Simulation summary

Q: What does r2SCAN meta-GGA give for an O atom (bonded to 3 In and 1 Zn at 1.97 to 2.28 Å) in amorphous In-Ga-Zn oxide (In:Ga:Zn = 5:1:3) (defect-free, quenched sample 4) (remark: such values missed their lab check; a learned potential made the glass)?
A: The quadrupole coupling C_Q of ¹⁷O is 2.32 MHz and the field-gradient asymmetry η is 0.76.

Q: What does ωB97M-V//ωB97X-D3(BJ) give for gaseous ReF2⁺ (cation of: rhenium difluoride)?
A: The ground-state spin multiplicity is 5.

Q: What does LAK on r2SCAN geometries give for an O atom (bonded to 3 In and 1 Zn; 2.46 Å from the defect) at an O vacancy holding two H (charge +2; as one H on metal and a hydroxyl; the missing O was bonded to 3 In; nearest metals In at 1.8 Å, In at 2.3 Å, In at 2.3 Å, In at 3.2 Å and In at 3.6 Å) in non-crystalline In–Ga–Zn oxide with [In]:[Ga]:[Zn] = 10:1:1 (remark: such values missed their lab check; a learned potential made the glass)?
A: The quadrupole coupling C_Q of ¹⁷O is 1.75 MHz.

Task: estimate the r2SCAN meta-GGA result for an O atom (bonded to 1 In, 1 Ga and 2 Zn at 1.85 to 2.51 Å) in reduced-density amorphous InGaZnO₄ (ρ = 5.24 g cm⁻³) (defect-free, melt-quenched sample 6) (remark: such values missed their lab check; a learned potential made the glass).
Answer: quadrupole coupling C_Q of ¹⁷O 1.50 MHz and field-gradient asymmetry η 0.43

Task: estimate the B3LYP-D4/C-PCM with no outer waters result for aqueous [CrO2Cl2(OH)]⁻ (trigonal bipyramidal, singlet).
Answer: shortest bond length from Cr to Cl 2.304 Å, longest bond length from Cr to Cl 2.403 Å, bond length from Cr to oxo 1.569 Å and bond length from Cr to hydroxide 1.830 Å

Task: estimate the r2SCAN+rVV10 result for wurtzite Al0.75Sc0.25N with Mg on 2.08% of the cation sites and Zr on 2.08% of the cation sites (stress-free, one quasi-random Al34Sc12ZrMgN48 cell, single domain) (remark: not checked against measurements).
Answer: piezoelectric constant e33 2.26 C/m², piezoelectric constant e31 -0.71 C/m², piezoelectric constant e15 -0.28 C/m² and piezoelectric constant e31,f of a clamped film -1.92 C/m²

Task: estimate the r2SCAN+rVV10 result for La-doped wurtzite Al₀.₇₅Sc₀.₂₅N with La on 8.33% of cation sites ((0001) film, equibiaxial strain -3%, one SQS realization, cell contents Al₃₂Sc₁₂La₄N₄₈) (remark: not checked against measurements).
Answer: longitudinal sound speed along c at open circuit 8.72 km/s

Q: What does rev-vdW-DF2 give for AlH(CH₃)Br adsorbed on the Al-terminated Al₃Ta(110) surface?
A: The zero-point energy change on adsorption is 0.03 eV, the net Bader charge on the adsorbate is -0.80 e, the work function change on adsorption (one adsorbate per 1.4 nm²) is 0.24 eV and the highest harmonic wavenumber of the adsorbate is 3001 cm-1.